{"compound": "low quartz (silicon dioxide)", "system": "As_Si–Oᵢ center, charge 0, spin 1/2, about C1 symmetry, nucleus: As with 5 O at 1.71 to 1.78 Å, part of the defect, 1.72 Å from the atom with the most spin", "method": "hybrid DFT (HSE06)", "remark": "the isotropic part lacks core polarization; in a test radical the isotropic part was over 25% off the all-electron value", "Fermi contact hyperfine constant of ⁷⁵As [MHz]": -148, "⁷⁵As anisotropic hyperfine constant b (A∥ = a + 2b) [MHz]": -3.00}
{"compound": "zinc-blende GaAs", "space_group": "F-43m", "system": "vacancy of Ga next to interstitial H, charge -1, spin 1/2, about Cs symmetry, nucleus: As with 4 Ga at 2.45 to 2.47 Å, 4.15 Å from the atom with the most spin, mean of 2 alike", "method": "hybrid DFT (HSE06)", "remark": "probably depends on the cell's size; the isotropic part lacks core polarization; in a test radical the isotropic part was over 25% off the all-electron value", "Fermi contact hyperfine constant of ⁷⁵As [MHz]": 5.28, "⁷⁵As anisotropic hyperfine constant b (A∥ = a + 2b) [MHz]": 9.20}
{"compound": "wurtzite aluminum nitride", "system": "point defect As_Al, charge -1, spin 1/2, about Cs symmetry, nucleus: As with 2 N at 1.95 Å, part of the defect and with the most spin", "method": "DD-PBE0 on HSE06 geometries", "remark": "this charge is never the stable one; the isotropic part lacks core polarization", "Fermi contact hyperfine constant of ⁷⁵As [MHz]": 133, "⁷⁵As anisotropic hyperfine constant b (A∥ = a + 2b) [MHz]": 201}
{"compound": "beta-Si3N4", "space_group": "P63/m", "system": "As on N's site, charge -3, spin 1/2, on the N site with 3 Si at a mean 1.74 Å, about C1 symmetry, nucleus: As with 2 Si at 2.28 to 2.33 Å, part of the defect and with the most spin", "method": "DD-PBE0 on HSE06 geometries", "remark": "this charge is never the stable one; the isotropic part lacks core polarization", "Fermi contact hyperfine constant of ⁷⁵As [MHz]": -51.3, "⁷⁵As anisotropic hyperfine constant b (A∥ = a + 2b) [MHz]": 101}
{"compound": "diamond cubic silicon", "system": "point defect Asᵢ, charge 0, spin 1/2, about Cs symmetry, nucleus: As with 3 Si at 2.27 to 2.71 Å, part of the defect and with the most spin", "method": "hybrid DFT (HSE06)", "remark": "the isotropic part lacks core polarization; in a test radical the isotropic part was over 25% off the all-electron value", "Fermi contact hyperfine constant of ⁷⁵As [MHz]": 11.0, "⁷⁵As anisotropic hyperfine constant b (A∥ = a + 2b) [MHz]": 150}
{"compound": "α-aluminium oxide", "system": "point defect As_Al, charge -1, spin 1/2, about C3 symmetry, nucleus: As with 3 O at 1.98 Å, part of the defect and with the most spin", "method": "DD-PBE0 on HSE06 geometries", "remark": "the isotropic part lacks core polarization", "Fermi contact hyperfine constant of ⁷⁵As [MHz]": -371, "⁷⁵As anisotropic hyperfine constant b (A∥ = a + 2b) [MHz]": 338}
{"compound": "m-zirconium oxide", "system": "point defect As_Zr, charge 0, spin 1/2, about C1 symmetry, nucleus: As with 4 O at 1.78 to 2.15 Å, part of the defect and with the most spin", "method": "PBEsol on HSE06 geometries", "remark": "this charge is never the stable one; the isotropic part lacks core polarization; in a test radical the isotropic part was over 25% off the all-electron value", "Fermi contact hyperfine constant of ⁷⁵As [MHz]": 4140, "⁷⁵As anisotropic hyperfine constant b (A∥ = a + 2b) [MHz]": 72.3}
{"compound": "baddeleyite-type hafnium dioxide", "system": "point defect As_O, charge 0, spin 1/2, on the O site with 3 Hf at a mean 2.08 Å, about C1 symmetry, nucleus: As with 4 Hf at 2.46 to 2.79 Å and 3 O at 2.59 to 2.79 Å, part of the defect and with the most spin", "method": "DD-PBE0 on HSE06 geometries", "remark": "this charge is never the stable one; the isotropic part lacks core polarization", "Fermi contact hyperfine constant of ⁷⁵As [MHz]": 18.9, "⁷⁵As anisotropic hyperfine constant b (A∥ = a + 2b) [MHz]": 227}
{"compound": "4H-SiC", "space_group": "P63mc", "system": "As on Si's site next to interstitial H, 4H polytype, charge +1, spin 1/2, on the quasi-cubic site of Si, about Cs symmetry, nucleus: As with 3 C at 1.92 Å, part of the defect and with the most spin", "method": "DD-PBE0 on HSE06 geometries", "remark": "this charge is never the stable one; the isotropic part lacks core polarization", "Fermi contact hyperfine constant of ⁷⁵As [MHz]": 1540, "⁷⁵As anisotropic hyperfine constant b (A∥ = a + 2b) [MHz]": 152}